DFT results

DFT-HSE06 run on tetragonal In2AsP (P-4m2, #115) finished: electronic permittivity = 10.2, refractive index = 3.20, birefringence = 0.005, reflectance below the gap = 0.274, electronic polarisability = 19.3 Å³ per formula unit